B3LYP-D4/C-PCM with 12 explicit outer waters predicts that [Sr(C6H4O2)(OH)(H2O)5]- in aqueous media (square antiprismatic, singlet, ligand bound by 2 phenolic O; ligand, in any protonation state: catecholate) (remark: a species often fell apart among outer waters) has a mean Sr–O bond length to the ligand's phenol group of 2.561 Å, a mean Sr–OH bond distance of 2.601 Å, a ⟨r(Sr–OH2)⟩ of 2.717 Å, a total number of HBs donated to the outer solvating waters of 8 and a number of H-bonds accepted from outer-shell waters of 10.